Calculated properties

Task: estimate the PBEsol on HSE06 geometries result for a S–vacancy defect pair (SP–VP) in ZB InP (charge +1, spin 1/2, about C1 symmetry, nucleus: P with 4 In at 2.54 to 2.58 Å, 6.43 Å from the atom with the most spin) (remark: this charge is never the stable one; the isotropic part lacks core polarization; in a test radical the isotropic part was over 25% off the all-electron value).
Answer: isotropic ³¹P hyperfine coupling constant 130 MHz and ³¹P anisotropic hyperfine coupling constant b (A∥ = a + 2b) 14.0 MHz

Task: estimate the r²SCAN+rVV10 on rev-vdW-DF2 geometries result for an ordered monolayer of the carboxylic acid C3H6O2 (R-COOH → RCOO* + H*, R = ethyl, H* on a surface anion) on bare wurtzite ZnO(10-10) (3.98 molecules per nm², 2 per cell) (remark: this kind of calculation missed its lab check; such changes were mostly too negative).
Answer: coating-induced work function change Δφ from the vacuum level shift under flat-band conditions -0.58 eV

Q: What does LAK on r²SCAN geometries give for a Zn atom (bonded to 4 O at 1.89 to 2.02 Å) in Ga-Zn-O in the amorphous phase (Ga:Zn at. ratio 1:1) (quenched structure 6, no defects) (remark: such values missed their lab check; a learned potential made the glass)?
A: The ⁶⁷Zn quadrupolar coupling constant C_Q is 20.6 MHz.

Q: What does LC-ωPBE-D3(BJ)/SMD//B3LYP-D4 with no outer waters give for the reaction [Sn(C₂H₄NO₂)(H₂O)₂]⁺ + C₂H₄NO₂⁻ ⇌ [Sn(C₂H₄NO₂)₂] + 2 H₂O in aqueous solution (ligand, in any protonation state: glycinate) (remark: the same calculation in ωB97M-V/SMD missed its lab check; the method's mean absolute error on like measurements is 10.4 log units)?
A: The common logarithm of the equilibrium binding constant at 25 °C is 15.1.

Q: What does r²SCAN+rVV10 give for the reaction Al-N-H* + SiH2I2 → Al-N-SiH2I* + HI (next cycle's ligand exchange; following N-H* + AlMe3 → N-AlMe2* + CH4 and then N-AlMe2* + NH3 → N-AlMe(NH2)* + CH4 and then N-AlMe(NH2)* + NH3 → N-Al(NH2)2* + CH4; the grafted Al is bonded to one N and two NH2 of the surface) on β-Si₃N₄(0001) surface with 6.0 NH₂/nm² and 6.0 NH/nm² (simulation cell of area 1.50 nm²)?
A: The zero-point correction to the adsorption energy of the unreacted molecule is 0.07 eV and the ZPE contribution to ΔE_rxn (separated products relative to separated reactants) is -0.12 eV.

Task: estimate the r2SCAN result for the 13 non-hydroxyl O atoms (those within 4 Å of the defect) at interstitial H (charge +1; as a hydroxyl; nearest metals Ga at 2.4 Å, Ga at 2.5 Å, In at 2.6 Å, Ga at 2.9 Å and In at 3.3 Å) in In-Ga-O in the amorphous phase (In:Ga at. ratio 1:2) (remark: not checked against measurements; a learned potential made the glass; includes a lasting rearrangement of the glass; without the cell's charged background, about 0.2 eV higher per unit of positive charge).
Answer: mean O 1s binding energy shift in the initial-state approximation, relative to the same atoms without the defect -0.12 eV

Q: What does r2SCAN give for Si at the Σ11 (332)[11̄0] symmetric tilt grain boundary of fcc Cu (area per solute atom of 1.20 nm²) (remark: not checked against measurements)?
A: The E(solute at its as-cleaved free-surface site) − E(solute on a substitutional site in bulk Cu) is -0.46 eV.

Task: estimate the B2GP-PLYP-D3(BJ)//ωB97X-D3(BJ) result for GaCl(NiPr₂)⁻ formation by electron attachment to gas-phase GaCl₂(NiPr₂) with loss of a neutral chlorine atom (remark: not checked against measurements).
Answer: thermochemical threshold at 0 K 2.13 eV